DFT results

HSE06@PBE gives the (11$\bar{2}$0) face of Cs$_{2}$SnF$_{6}$ (#164) (6.3 Å thick film) an ionization energy of 9.53 eV.

SevenNet-0+D3(BJ) (machine-learned potential) predicts that a neutral Mg vacancy (site 1 of 3) in MgZnO2 (P3m1) (48-atom cell, from the pure elements) has a formation energy E$_{f}$ of 6.98 eV.

r2SCAN gives the (10-11) surface of C (R-3) (13.4 Å film, hydrogen-capped) a film thickness t between the outermost non-hydrogen atom centers of 12.59 Å and a smallest separation between two non-hydrogen atoms of 1.455 Å.

PBE predicts that the (11$\bar{2}$0) face of CdGa$_{4}$As$_{4}$Se (#160) (4.1 Å thick film) has an ionization energy of 5.33 eV.

PBE predicts that the (11-20) surface of GeMg2Se3 (P-3m1) (3.9 Å film) has an ionization energy of 5.65 eV.

LDA predicts that PtCu2 (I4/mmm) has a density of electronic states g(E) within roughly 0.2 eV on either side of the Fermi level of 0.368 states/eV per atom and an avg. Fermi velocity v$_{F}$ of 7.990 10⁵ m/s.

PBEsol gives a substitutional Hf impurity at the Nb site (HfNb) (site 2 of 2) in LaYNb$_{2}$O$_{8}$ (#5) (on 1 of 4 sublattice sites) a lattice parameter a of 7.123 Å, a lattice parameter b of 11.11 Å, a cell length c of 5.128 Å, an average nearest-neighbor distance at the 4-coordinate dopant site of 2.003 Å and a relative change in volume per atom of 0.446 %.

LDA gives Mg4AsBr3Cl2 (P-62m) a m$_{e}$* of 0.27 mₑ.